First-principles data

MVS gives the (10-10) surface of CrRu2 (P63/mmc) (14.2 Å film) (remark: doubtful) a magnetic moment of 0.23 μB/atom.

HISS gives a slab model of the (11-20) surface of Ru2Co2NiAl5 (slab thickness of about 8 Å, indexed in the ordered cell, Al atoms nearest the surface replaced with Si) a magnetic moment of 0.23 μB/atom.